the perovskite phase of KNbO3 ((001) thin film, -1% in-plane biaxial strain, Cm symmetry) was studied in r²SCAN+rVV10 (remark: not checked against measurements; functionals give different space groups), where its average K bond length equals 2.821 angstrom, its minimum bond length around K equals 2.748 angstrom, its effective number of neighbours coordinating potassium equals 11.8, its largest potassium shift from the ideal position equals 0.11 angstrom, its average Nb bond length equals 1.966 angstrom and its minimum bond length around Nb equals 1.863 angstrom.
Ruddlesden-Popper Sr3Ti2O7 with 1 K for Sr and 1 Ta for Ti in 2 formula units (lowest arrangement found, stress-free, space group Amm2) was studied in r²SCAN+rVV10 (remark: not checked against measurements), where its average K bond length equals 2.727 angstrom, its minimum bond length around K equals 2.511 angstrom, its effective number of neighbours coordinating potassium equals 8.7, its largest potassium shift from the ideal position equals 0.10 angstrom, its average Sr bond length equals 2.717 angstrom and its minimum bond length around Sr equals 2.444 angstrom.
4H hexagonal KTaO3 (stress-free, space group P21) was studied in r²SCAN+rVV10 (remark: not checked against measurements; the 4H hexagonal cell's phonons weren't tested), where its average K bond length equals 2.942 angstrom, its effective number of neighbours coordinating potassium equals 11.5, its average Ta bond length equals 1.978 angstrom and its effective number of neighbours coordinating tantalum equals 5.6.